[r2SCAN0] tetragonal strontium hafnium oxide (Sr2HfO4) [P42/ncm, #138]: volume = 15.1 Å³ per atom
[r2SCAN's bands fitted to HSE06's (with spin-orbit coupling)] monoclinic cesium cadmium sulfide (Cs2Cd2S3) [C2/m, #12]: E_g of the adopted band structure in HSE06 with spin-orbit interaction = 2.46 eV